Calculated properties

* hydroxylated monoclinic ZrO2(-111) facet bearing 4.5 bridging OH groups per square nanometer, reaction O-H* + Mo(NtBu)2(NMe2)2 → O-Mo(NtBu)2(NMe2)* + HNMe2 (Mo(NtBu)2(NMe2)2 = bis(tert-butylimido)bis(dimethylamido)molybdenum), in-plane cell area 1.33 nm²: ωB97M-V//r2SCAN+rVV10 (remark: not checked against measurements) reaction energy to the adsorbed products, relative to the separated reactants -1.62 eV, reaction energy between isolated reactants and isolated products -1.65 eV, by-product desorption energy -0.02 eV
* N-adatom 2×2 surface of AlN(0001), covered with H, reaction Mg(C5H5)2(g) + H* → MgC5H5* + C5H6(g) (exchange with a surface group; the molecule's C atom bonds to the surface group's H atom, and the rest of the molecule stays on the surface) at a surface N adatom, in-plane supercell area 1.00 nm²: RPBE//r2SCAN+rVV10 (remark: not checked against measurements) energy of the separated products relative to the separated reactants 0.60 eV, reaction energy ΔE, separated reactants → adsorbed products (before desorption) 1.12 eV, product desorption energy -0.51 eV
* Si(100)-(2×1):Cl with one Cl per dimer atom, reaction PH2(tBu) → PH(tBu)* + H* (opening one of the surface's Si-Si bonds; PH2(tBu) = (tert-butyl)phosphine), in-plane cell area 1.18 nm²: rev-vdW-DF2//r2SCAN+rVV10 (remark: not checked against measurements) reaction energy to the adsorbed products, relative to the separated reactants 0.39 eV
* amorphous Al2O3 with 7.2 OH per nm², reaction O-[C3H9Si]* + MoOCl4 → O-MoCl4(O[C3H9Si])* at a full inhibitor layer of (dimethylamino)trimethylsilane (bound by SiMe3(NMe2) + H* → SiC3H9* + C2H7N; 2.7 per nm²), 1.11 nm² cell: r2SCAN+rVV10 (remark: not checked against measurements; one patch of a glass that a learned potential made; the slab has a lower form) reaction energy to the adsorbed products, relative to the separated reactants -1.01 eV
* Cu2O(100) surface bearing 5.6 bridging OH groups per nm², representing the native oxide of copper, reaction Ru(chd)(CO)3 → Ru(chd)(CO)2* + CO (Ru(chd)(CO)3 = tricarbonyl(1,3-cyclohexadiene)ruthenium), in-plane cell area 1.43 nm²: optB88-vdW//r2SCAN+rVV10 (remark: not checked against measurements) reaction energy to the adsorbed products, relative to the separated reactants 0.05 eV, reaction energy between isolated reactants and isolated products 0.69 eV, reaction energy from the separated reactants to the separated products, with the surface annealed 0.49 eV, by-product desorption energy 0.64 eV
* the reaction BH3* → BH2* + H* on Ru(0001) precovered with 2.5 acac per nm², 1.59 nm² cell, acac: acetylacetonate: r2SCAN+rVV10//rev-vdW-DF2 (remark: not checked against measurements) reaction energy with each species adsorbed separately 0.51 eV
* the reaction Ru(CH3)Cl3* → RuCl3* + CH3* on Al-terminated RuAl(100): RPBE//rev-vdW-DF2 (remark: this method puts whole depositions too far uphill; a bond is so stretched that an adsorbate may be little more than its pieces) reaction energy with each species adsorbed separately -0.04 eV
* N(CH3)2* + O* → CH3NCH2* + OH* step on the (110) surface of Mo: RPBE//rev-vdW-DF2 (remark: not checked against measurements) reaction energy with each species adsorbed separately 0.43 eV